Calculated properties

a free-standing (101) film of 8 cation layers cut from polar orthorhombic (Pca21) HfO2, polar axis c, with 1 × (O replaced by 2 Cl) on each face per 36 Å² cell by r²SCAN on r²SCAN+rVV10 geometries (remark: not checked against measurements; includes the effect of the field from its faces' net charge; it may have no barrier to the lower form; only metastable) => excess energy normalised to surface area, averaged over both sides, taking the crystal and free HCl and H$_2$O at 0 K as zero 0.906 J/m^2, excess energy over the bulk monoclinic (P21/c) polymorph and free HCl and H$_2$O molecules at 0 K 318.9 meV per cation